optB88-vdW//r2SCAN+rVV10 run on amorphous SiO₂ surface with an OH density of 4.1 nm⁻², reaction O-H* + Ru(tmm)(CO)3 → O-Ru(CO)3(tmm·H)* (Ru(tmm)(CO)3 = tricarbonyl(trimethylenemethane)ruthenium) at a full inhibitor layer of methanesulfonic acid (bound by MeSO3H + OH* → CH3SO3* + H2O; 3.4 per nm²), less one molecule per cell,, 1.45 nm² of surface per supercell (remark: not checked against measurements; from a constrained structure, not a true saddle; one patch of a glass that a learned potential made; the slab has a lower form) finished: transition-state energy relative to the separated reactants = 0.36 eV, activation barrier from the adsorbed state = 1.42 eV, transition-state energy difference between the inhibited and uninhibited surfaces (inhibited − uninhibited, each at its best site) = 0.46 eV